Simulation summary

## TiN(001)/a-SiO<sub>2</sub>/TiN(001) MIM structure with 1.7 added oxygen atoms per nm², Ti atom (bonded to 1 O at 1.92 Å and 4 N at 1.99 to 2.33 Å; 2.3 Å from the defect's centre; 0.3 Å outside the electrode's outer plane) at an N vacancy (in the electrode's outer plane) in a stack
r2SCAN ΔSCF results
remark: atoms' shifts narrowly missed their lab check; one small model of the interface
core-level Ti 2p3/2 binding energy (from the Fermi level, calibrated to one measured line): 455.71 eV
core-level Ti 2p binding-energy shift (relative to the mean line inside the electrode without the defect): 0.62 eV

## HfZrO4 (Pc), Y on Hf's site, polar orthorhombic phase, Hf and Zr in alternate (001) planes, charge 0, spin 1/2, about C1 symmetry, nucleus: O with 2 Hf at 2.13 to 2.21 Å, 1 Zr at 2.29 Å and 1 O at 2.36 Å, with the most spin
HSE06 results
remark: a lower, rearranged state exists; the defect's images may have set the spin's place
principal ¹⁷O hyperfine value (smallest in size): 42.7 MHz
principal ¹⁷O hyperfine value (middle in size): 44.2 MHz
principal ¹⁷O hyperfine value (largest in size): -247 MHz
core-polarization part of the isotropic ¹⁷O hyperfine coupling: 83.4 MHz

## the aqueous reaction H2O2 + Y(OH)2(OHf(OH)3)(H2O) → Hf(OH)3(OOH) + Y(OH)3(H2O), undissociated molecules at 1 mol/L in pure water, no explicit solvent
ωB97M-V/C-PCM//B3LYP-D4 results
remark: checked against only a few measurements
Gibbs energy of reaction at 25 °C: 12.5 kJ/mol

## amorphous InGaZnO4 with 6.9 OH per nm², band of the skeletal bend at Al bonded to C and three O (mixed with the Ga-O stretch of O bonded to Al, Ga and Zn; the higher in wavenumber of 2 such; one mode per cell) at the reacting site before the step O-AlMe(OiPr)* + H2O → O-Al(OH)(OiPr)* + CH4 (earlier: AlMe2(OiPr) monomer binds at O-H and loses Me as CH4), 1.2 nm² cell
rev-vdW-DF2 results
remark: such values missed their lab check in r2SCAN+rVV10; one small patch, and a learned potential made the glass; less sure, as it couples to atoms that were held
harmonic wavenumber: 501 cm-1